Calculated properties

Task: estimate the TM result for the (11-20) surface plane of hexagonal TiPo [P6_3/mmc] (7.4 Å thick film).
Answer: work function φ 3.91 eV